{"formula": "C4HfNbTa2", "sg": "P-1", "xc": "PBEsol", "DOS within ~0.4 eV of EF [states/eV per atom]": 0.304}
{"formula": "HfTi2VO8", "sg": "Cmm2", "xc": "PBEsol", "DOS within ~0.4 eV of EF [states/eV per atom]": 0.310, "spin polarization near the Fermi level [%]": 86.88, "maximum atom-resolved spin moment [μB]": 0.715}
{"formula": "Co3NiSi8", "sg": "Pmmm", "xc": "WC", "DOS within ~0.4 eV of EF [states/eV per atom]": 0.272}
{"formula": "FeHSe2", "sg": "Pnnm", "case": "(001) biaxial strain ε∥ = +0.8%, ordered-cell indexing", "xc": "PW91", "remark": "doubtful: the average over energy may be far from the value at the Fermi level itself, and can even change the other way", "DOS within ~0.4 eV of EF [states/eV per atom]": 0.566, "spin polarization near the Fermi level [%]": -11.13}
{"formula": "Mo4TaTiW2", "sg": "R-3m", "case": "titanium-site manganese (MnTi), substituted fraction x = 1/4", "xc": "r²SCAN", "remark": "doubtful: a missing or small moment may come from starting with too little spin, or none", "DOS within ~0.4 eV of EF [states/eV per atom]": 0.543}
{"formula": "L21 AlNbNi2", "xc": "r²SCAN", "DOS within ~0.4 eV of EF [states/eV per atom]": 0.635}
{"formula": "Be2Cr", "sg": "P63/mmc", "case": "neutral B interstitial, 36-atom cell", "xc": "PBE", "remark": "doubtful", "DOS within ~0.4 eV of EF [states/eV per atom]": 0.369}
{"formula": "half-Heusler NiSbZn", "case": "nickel-site iron (FeNi), substituted fraction x = 1/8", "xc": "PBEsol", "DOS within ~0.4 eV of EF [states/eV per atom]": 0.447, "spin polarization near the Fermi level [%]": -14.37, "cell spin magnetic moment [μB]": 1.692, "maximum atom-resolved spin moment [μB]": 1.549}